formula & symmetry & system & theory & remark & result \\
\hline
Sr$_7$CaIn$_2$Bi$_2$ & Fmm2 & - & PBE+SOC & doubtful: it includes the strain energy of another functional's geometry & mixing energy relative to Ca$_4$InBi and Sr$_4$InBi in the P4mm structure -12.66 meV/atom \\
Tl$_2$ZnI$_2$Cl$_2$ & P2$_1$ & - & PBE & - & average electron effective mass 0.69 m0 \\
FeS$_2$ (ferrous disulfide) & - & (001)-oriented slab, about 8 Å thick, with Se for the outermost S & HSEsol & - & CBM depth below vacuum 3.97 eV \\
GaAl2P2As & P1 & neutral P vacancy (site 2 of 4), 24-atom cell & LDA & doubtful & net magnetic moment of the simulation cell (spin only) 0.000 Bohr magnetons; maximum site-projected spin moment 0.000 Bohr magnetons \\
AlGaP$_2$ & P$\bar{4}$m2 & neutral antisite Al on the Ga sublattice, 32-atom cell, from the pure elements & PBE & doubtful: it includes the strain energy of another functional's geometry & E$_{form}$ -0.44 eV \\
FePSe$_3$ & R$\bar{3}$ & 2D slab, 1 layer & PBE+D3(BJ) & doubtful & mean nearest-neighbour distance 2.294 Å; geometric thickness (center to center of the outermost atoms) 2.881 Å; a 6.092 Å \\
niccolite (nickel monoarsenide) & - & neutral antisite Ni on the As sublattice, 32-atom cell & PBE & - & density of states within about 0.4 eV of the Fermi energy 0.638 states/eV per atom \\
PbSiCS & R3m & 2D slab, 1 layer & revPBE+D3(BJ)+SOC & doubtful & valence band maximum below the vacuum level 4.25 eV \\
Tl$_3$Pb & P6$_3$/mmc & (0001) face, 5.6 Å film & LDA & - & electron work function 4.25 eV \\
YCu & Pm-3m & (110) surface, 12.1 Å film & PBEsol & - & surface energy γ 1.20 J m-2 \\
RuCuAl$_4$ & R$\bar{3}$m & - & PBEsol & - & average volume per atom 16.3 Å^3/atom \\
SnPtSSe$_3$ & P3m1 & neutral S vacancy, 24-atom cell & PBE+D3(BJ) & - & average nearest-neighbor outward relaxation at the defect site -0.008 Å; displacement d$_{max}$ of the most displaced host atom 0.718 Å \\
VCr$_2$O$_6$ & P4$_2$/mnm & (001) face, 8.6 Å film & RPBE & - & maximum site-projected spin moment 2.276 Bohr magnetons \\
WMoSeTe$_3$ & P3m1 & substitutional Br impurity at the Te site (site 3 of 3), 1 in 12 & rev-vdW-DF2 & - & a 3.455 Å; unit-cell parameter c 13.90 Å; average distance from the dopant site to its 3 nearest neighbors 2.643 Å; atomic volume change ΔΩ/Ω$_0$ -0.624 % \\
NbSiC$_2$ & P6$_3$mc & - & SevenNet-l3i5 (machine-learned potential) & - & incompressibility 200 GPa \\
L12-ordered Fe$_3$Pt & - & (111) face, 6.5 Å film & r2SCAN & doubtful: it includes the strain energy of another functional's geometry & surface energy γ 2.07 J m-2 \\